Calculations on Cd3Te2S (11-20) (space group P3m1) with band alignment (HSE06, as a correction to r2SCAN+rVV10) yield a limiting barrier from rutile TiO2 by HSE06 of -2.72 eV, a barrier for holes from rutile TiO2 by HSE06 of -2.72 eV and a barrier for electrons from rutile TiO2 by HSE06 at the most stable face of 0.32 eV.